Formula, Symmetry, Case, Functional, Result
PbSiTeO6, P312, -, mBJ, electron effective mass 0.58 electron masses
Ti₅Mo, Cmmm, keeping the V₅Mo lattice, PET-OMat-S (machine-learned potential), lowest optical phonon at the zone centre (negative if imaginary) 87.94 cm⁻¹
Sc₂Ti₄O₁₁, C2/m, -, HSE06 hybrid DFT, calculated band gap 4.21 eV
ordered Mg₀.₇₅Cd₀.₂₅Se, R3̄m, keeping the Mg₃ZnSe₄ lattice, HSE06 hybrid DFT, calculated band gap 1.98 eV